DFT results

[HSE06 (relaxed in HSE06) + transition-state theory with r2SCAN prefactors] H interstitial in low-density amorphous InGaZnO4 (4.75 g/cm³), average of all samples (remark: a learned potential made the glass; the activation energy is too high, to judge by measurements): log10 D (cm²/s) at 100 °C, q = +1 = -21.8, log10 D (cm²/s) at 200 °C, q = +1 = -17.5, log10 D (cm²/s) at 300 °C, q = +1 = -14.7, log10 D (cm²/s) at 400 °C, q = +1 = -12.8